{"formula": "WTiCN", "sg": "R3m", "xc": "PBEsol", "mass density [g/cc]": 10.83, "mean NN distance [Å]": 2.115, "a-axis lattice constant [Å]": 3.025, "unit cell dimension c [Å]": 14.96, "mean distance d_avg of the 6 nearest atoms from the W site [Å]": 2.161}
{"formula": "GaAl2N3", "sg": "#156", "case": "ordered P3m1 structure with 17% unlike-atom pairs", "xc": "PET-MAD-S 1.6 (machine-learned potential)", "energy measured from that of the P3m1 ordering with an unlike-pair fraction of 33% [meV per atom]": 0.550}